| Formula | Symmetry | Case | Method | Result |
|---|---|---|---|---|
| silver magnesium gallium telluride (AgMg$_2$GaTe$_4$) | I$\bar{4}$2m, #121 | Cu$_{Ga}$ | the study of a defect (r2SCAN+rVV10, against HSE06's band edges, with one trapped carrier's self-interaction removed) | energy of formation of the defect with the Fermi energy at the gap centre, in the growth limit that favours it 0.78 eV |
| aluminum tin oxide (Al$_2$SnO$_5$) | Cmcm, #63 | Pt$_{Al}$ | the study of a defect (r2SCAN, against HSE06's band edges) | energy of formation of the defect with the Fermi energy at the gap centre, in the growth limit that favours it 1.15 eV |
| O$_2$Sb$_2$Sr$_5$ | Ima2, #46 | P$_{O}$ | the study of a defect (r2SCAN+rVV10, against HSE06's band edges, with one trapped carrier's self-interaction removed) | energy of formation of the defect with the Fermi energy at the gap centre, in the growth limit that favours it 0.63 eV; defect formation energy at mid-gap on the lowest-energy site under the most favorable growth conditions 0.63 eV |
| Bi4SiSe7 | P-3m1 | interstitial O | the study of a defect (r2SCAN+rVV10, against HSE06's band edges) | energy of formation of the defect with the Fermi energy at the gap centre, in the growth limit that favours it 1.29 eV; energy to form the interstitial from its elemental reservoir at a mid-gap Fermi level -3.19 eV |
| Cd2Ge2AsP3 | C2 | interstitial S | the study of a defect (r2SCAN, against HSE06's band edges) | energy of formation of the defect with the Fermi energy at the gap centre, in the growth limit that favours it 2.32 eV; energy to form the interstitial from its elemental reservoir at a mid-gap Fermi level 1.11 eV |
| Al$_2$SiTe | I$\bar{4}$2d, #122 | Si$_{Te}$ | the study of a defect (r2SCAN, against HSE06's band edges) | energy of formation of the defect with the Fermi energy at the gap centre, in the growth limit that favours it 1.48 eV |
| Ga3AlO6 | P-1 | interstitial Cu | the study of a defect (r2SCAN, against HSE06's band edges) | energy of formation of the defect with the Fermi energy at the gap centre, in the growth limit that favours it 2.25 eV; energy to form the interstitial from its elemental reservoir at a mid-gap Fermi level 2.25 eV |
| lutetium aluminum oxide (Lu$_3$AlO$_6$) | R$\bar{3}$, #148 | Li$_{i}$ | the study of a defect (r2SCAN, against HSE06's band edges) | energy of formation of the defect with the Fermi energy at the gap centre, in the growth limit that favours it 0.09 eV; energy to form the interstitial from its elemental reservoir at a mid-gap Fermi level -0.58 eV |